DFT results

Calculations on Ag2CaCl4 (C2/m) with r2SCAN+D3(BJ) yield a lowest optical phonon at the zone centre (negative if imaginary) of 30.97 cm⁻¹, a mean electronic relative permittivity of 3.317 and a long-wavelength refractive index (mean over directions) of 1.821.

With GGA-PBEsol, we obtain for Ga2B2N2SbAs (Cm) a formation energy of -0.08 eV per atom.

Calculations on Sr4Mn4Sn3Ge (I4mm) with PBEsol+DMFT (remark: not the ground state) yield a largest lasting moment of a d shell in the paramagnet of 3.501 μB and a largest instantaneous moment of a d shell of 3.640 μB.

With r2SCAN+D3(BJ), we obtain for LuBrI2 (P21/m) (ε_biax = -1.5% in the (010) plane) (remark: without LO-TO splitting) a highest zone-center phonon of 164 cm⁻¹.